According to r2SCAN+D3(BJ), a corundum-type Ti$_{2}$O$_{3}$(11$\bar{2}$0) slab (10.1 Å film) has an electron affinity of 3.8 eV.
According to AM05, a Rb$_{2}$TiBr$_{4}$I$_{2}$(010) slab in #12 (15.0 Å film) has an electron affinity of 4.5 eV.
According to r²SCAN, the (100) surface of RbHS in Cmcm (9.8 Å film) has an electron affinity of 1.0 eV.
At the r2SCAN+rVV10 level, a two-dimensional (2D) nanosheet of InAlCl$_{6}$ in #5 (1 layer) shows an electron affinity of 3.7 eV.
According to GGA-PBEsol, a MgPb$_{3}$S$_{4}$(11$\bar{2}$0) slab in #166 (10.1 Å film) has an electron affinity of 4.0 eV.
According to r²SCAN, the (001) surface of cotunnite-type MnF2 in Pnma (13.7 Å film) (remark: not the ground state) has an electron affinity of 3.6 eV.
At the HSEsol level, a Ca$_{3}$N$_{2}$(11$\bar{2}$0) slab in #164 (5.8 Å film) shows an electron affinity of 2.2 eV.
According to r2SCAN+SOC, the (010) surface of In2B2As3Sb in Cm (9.3 Å film) has an electron affinity of 4.3 eV.
According to HISS, a two-dimensional (2D) nanosheet of MnCr$_{2}$O$_{8}$ in #147 (1 layer) has an electron affinity of 7.0 eV.
At the GGA-PBEsol level, a Ta$_{2}$SnO$_{6}$(010) slab in #12 (7.7 Å film) shows an electron affinity of 3.1 eV.
At the HSE level, an In$_{5}$NP$_{3}$As(010) slab in #8 (8.1 Å film) shows an electron affinity of 4.0 eV.
According to rev-vdW-DF2, a Pd$_{2}$SeS$_{3}$(100) slab in #4 (5.8 Å film) has an electron affinity of 4.8 eV.
According to HSE, a PbZrO$_{3}$(010) slab in #14 (11.1 Å film) has an electron affinity of 1.7 eV.
At the r²SCAN level, an Al$_{2}$GaPAs$_{2}$(010) slab in #44 (11.9 Å film) shows an electron affinity of 4.1 eV.
According to r²SCAN, an anticotunnite Li$_{2}$O(010) slab (7.7 Å film) has an electron affinity of 1.0 eV.
According to HISS, a K$_{2}$MnI$_{5}$(100) slab in #107 (12.5 Å film) has an electron affinity of 6.0 eV.